Compound	Space group	Case	Theory	Result	lab value
HfNa2S3	Fddd, no. 70	-	HSE06	calculated least direct gap 3.02 eV; density 4.29 g/cm³; energy above competing phases 7 meV/atom	-
Mn4Nb3ZrSi4	Pm, no. 6	(102) face	r2SCAN	surface energy 2.44 J/m²	-
hexagonal-diamond germanium	P6_3/mmc, no. 194	(10-10) face	r2SCAN	work function 4.58 eV	Ge (diamond, Fd-3m): work function = 4.8 eV
Ir2FeGa	Cmcm	-	r2SCAN	spin polarisation of a current along its best direction 44 %; largest altermagnetic splitting 0.93 eV; mean altermagnetic splitting 0.065 eV; lead of the best altermagnetic order over the best other 23.9 meV per magnetic atom	-
Co2MnB	Immm, no. 71	-	r2SCAN	volume 9.8 Å³ per atom	-
Mo4NH2	Pbam, no. 55	(100) face	r2SCAN	work function 4.80 eV	-
hafnium oxynitrate	P2_1, no. 4	-	r2SCAN+rVV10	energy of formation -1.29 eV per atom	-
Fe2TiO5	Pc	-	r2SCAN+U	calculated band gap 2.01 eV	Fe2TiO5 (Cmcm): band gap = 2.18 eV